Simulation summary

formula, space group, functional, average volume per atom [Å3/atom]
Li3Lu4Mg3Ni4Bi7, R3, r²SCAN, 23
TaZrPbTlO6, Pmn2_1, r²SCAN, 14
SnSc4Sb3, Pm-3m, r2SCAN+rVV10, 25
BNH, Cm, r2SCAN+D4, 9
KSbO3-type Os3Bi3O11, -, r²SCAN, 12
Fe2Ir3Sn, Cmmm, r²SCAN, 15
Mg2Ge5N8, P2_1/m, r²SCAN, 12
Mo3HfO8, P3m1, r²SCAN, 11
wurtzite BeTe, P63mc, r²SCAN, 23
Pd3NiO4, Pnnm, r2SCAN+U, 12
InAg3Mg2, P-3m1, r²SCAN, 18
La4O7Se2, P-1, r²SCAN, 18